First-principles data

We ran rev-vdW-DF2 on auricupride (AuCu3) (remark: doubtful) and found that its average electron speed at the Fermi level is 8.436 10⁵ m/s.
We ran DFT-LDA on AgPd2Zn (No. 225) (remark: doubtful) and found that its average electron speed at the Fermi level is 9.307 10⁵ m/s.
We ran HSE on Ba2IrAu (No. 160) and found that its average electron speed at the Fermi level is 3.098 10⁵ m/s.
When TiNi2Pt (No. 123) ((001)-plane biaxial strain: +3%, cell clamped out of plane) is calculated with rSCAN, the average electron speed at the Fermi level is 1.871 10⁵ m/s.
Experimentally, AgLa (Pm-3m) has a Debye temperature of 125 K (cubic, calorimetric). We ran optB88-vdW on CsCl-type AgLa (No. 221) and found that its average electron speed at the Fermi level is 4.475 10⁵ m/s, its VRH shear modulus G is 17.51 GPa, its isotropic aggregate VS is 1.529 km s⁻¹ and its Debye temperature from elastic wave velocities is 170.4 K.
When FeRh2Ge (No. 225) is calculated with GGA-PBEsol, the average electron speed at the Fermi level is 1.870 10⁵ m/s, the spin polarization ratio near the Fermi energy is -71.27 % and the maximum local spin moment is 2.902 μ_B.
When Ti3Sn (No. 221) is calculated with WC (remark: doubtful), the average electron speed at the Fermi level is 1.844 10⁵ m/s.
We ran BEEF-vdW on AgBi2Sb (No. 47) (remark: doubtful) and found that its average electron speed at the Fermi level is 7.173 10⁵ m/s.
When MgInSnSb (P4mm) (on the lattice of MgInSnBi) is calculated with BLYP, the average electron speed at the Fermi level is 8.115 10⁵ m/s.
When Heusler FeCo2Ge (ε_biax = -3% in the (110) plane) is calculated with DFT-LDA, the average electron speed at the Fermi level is 1.988 10⁵ m/s, the spin polarization ratio near the Fermi energy is -67.23 % and the maximum local spin moment is 2.577 μ_B.
When Ca2Rh (No. 139) is calculated with GGA-PBEsol (remark: doubtful), the average electron speed at the Fermi level is 5.627 10⁵ m/s.
We ran GGA-PBEsol on Eu2PBr (R-3m) (+2% uniaxial strain along [11-20], other dimensions held) and found that its average electron speed at the Fermi level is 0.438 10⁵ m/s, its spin polarization ratio near the Fermi energy is 95.85 %, its maximum local spin moment is 6.570 μ_B, its energy relative to the unstrained structure is 2.168 meV/atom and its uniaxial stress (+ tensile, − compressive) is 1.544 GPa.